DFT results

Ga3AlN4 (Pm), -2% biaxial strain in the (001) plane | PET-OMAD-S (machine-learned potential) | volume: 10.9 Å³ per atom
CdZnPt2F12 (P-1) | AM05 | theoretical energy band gap: 1.93 eV